Compound  Symmetry  Functional  Remark  Result
WMoSeS3  P3m1  r²SCAN+rVV10  -  number of electrons in occupied 3p states per S atom 4.3; occupied S 3p band centre relative to the VBM -4.13 eV
tetragonal SrMg2InGe  I4mm, No. 107  r²SCAN  -  nearest-neighbour bond length d(In–Ge) 2.71 Å; nearest-neighbour bond length d(Mg–Ge) 2.78 Å; nearest-neighbour bond length d(Sr–Ge) 3.49 Å
Ho2Pd2Pb  P4/mbm  r²SCAN  -  interband ε_2 at 0.5 eV 48; interband ε_2 at 0.75 eV 45; interband ε_2 at 1 eV 41; interband ε_2 at 1.25 eV 24; interband ε_2 at 1.5 eV 18; interband ε_2 at 2 eV 18
rhombohedral Na2TlSbF6  R3, No. 146  r²SCAN shifted to the HSE06 gap  -  index of refraction at 589 nm for light polarized perpendicular to the c-axis 1.68; refractive index for 589 nm light polarised parallel to the c-axis 1.64
orthorhombic Y3TaN4  Cmmm, No. 65  r²SCAN  -  optical dielectric constant (real part, 633 nm) -3.7; ε″(633 nm) 2.0
triclinic Na4ZnP6O18·6H2O  P-1, No. 2  HSE  -  calculated electronic band gap 7.15 eV
monoclinic C16H13Br2NO  P2_1/m, No. 11  r²SCAN+rVV10  -  abs(C_Q) for N 3.59 MHz; highest zero-field quadrupole resonance frequency of the N nuclei 2.69 MHz
rhombohedral Sn3TeS8  R-3m, No. 166  r²SCAN+rVV10  -  ΔE_f -0.36 eV/atom
Nb2RhIr5  Pbam  r²SCAN  -  V/N 14.8 A^3/atom
monoclinic Cr2VI6  C2/m, No. 12  r²SCAN+U+rVV10  -  total magnetic moment per atom 1.22 μB per atom
monoclinic KNH2  P2_1/m, No. 11  HSE  -  calculated direct band gap 3.68 eV; calculated band gap including spin-orbit coupling 3.68 eV
hexagonal ordered SrCuSb0.5P0.5  P-6m2, No. 187  r²SCAN  -  DOS at E_F 0.10 per eV per atom
monoclinic CaMnO2Cl  C2/m, No. 12  r²SCAN+U shifted to the HSE06 gap  -  optical absorption edge at 1 μm⁻¹ (direct transitions only) 3.03 eV; calculated optical absorption onset relative to E_g 0.12 eV; optical absorption edge at 10 μm⁻¹ (direct transitions only) 3.67 eV; α at 589 nm (direct transitions only) 0.00 per μm; ideal solar cell efficiency η (thickness L = 0.5 μm, direct absorption) 3.8 %
Dy5V2O12  P-1  HSE  4f levels left out  calculated electronic band gap 1.77 eV
Sc6Ga5Al  Immm  r²SCAN  -  average Bader volume of Sc 12.3 Å^3; average Bader volume of Ga 25.2 Å^3; average Bader volume of Al 24.7 Å^3
RhPt3B2  C2/m  r²SCAN  -  number of electrons in occupied 4d states per Rh atom 8.2; Rh 4d-band center vs. E_F (occupied states) -3.15 eV; number of electrons in occupied 5d states per Pt atom 8.9; Pt 5d-band center vs. E_F (occupied states) -3.98 eV; number of electrons in occupied 2p states per B atom 2.4; B 2p-band center vs. E_F (occupied states) -5.52 eV
hexagonal Y3Mg3PtGa2  P-62m, No. 189  r²SCAN  -  number of electrons in occupied 4p states per Ga atom 3.0; Ga 4p-band center vs. E_F (occupied states) -1.41 eV
PuSe  R-3m  r²SCAN  -  Fermi-level DOS projected onto Pu 6d orbitals (per eV per Pu atom) 0.086; Fermi-level DOS projected onto Pu 5f orbitals (per eV per Pu atom) 1.24; Fermi-level DOS projected onto Se 4p orbitals (per eV per Se atom) 0.062
tetragonal BaSr11  P4/mmm, No. 123  r²SCAN  -  number of electrons in occupied 5p states per Ba atom 6.0; Ba 5p-band center vs. E_F (occupied states) -14.75 eV
monoclinic LaIrPdSn2  P2_1/m, No. 11  r²SCAN  -  DOS at E_F 0.55 per eV per atom
monoclinic Y3NiTe  C2/m, No. 12  r²SCAN+rVV10  -  C11 95.2 GPa; C12 47.0 GPa; C13 44.9 GPa; C22 91.2 GPa; C23 32.7 GPa; C33 108 GPa
Sr6Te5Se  C2/m  r²SCAN+rVV10  -  band gap pressure coefficient -66.2 meV/GPa; calculated dE_g/d ln V 2.51 eV; calculated hydrostatic deformation potential of the lowest direct gap (dE/d ln V) 1.71 eV; bulk modulus B 37.9 GPa
rhombohedral Bi2MgTe4  R-3m, No. 166  r²SCAN+rVV10  -  average QTAIM charge of Bi 0.81 e; average QTAIM charge of Mg 1.62 e; average QTAIM charge of Te -0.81 e
tetragonal Ni9ZnSi2  P4/mmm, No. 123  r²SCAN  -  Fermi-level DOS projected onto Ni 3d orbitals (per eV per Ni atom) 0.69; Fermi-level DOS projected onto Zn 3d orbitals (per eV per Zn atom) 0.015; Fermi-level DOS projected onto Si 3p orbitals (per eV per Si atom) 0.14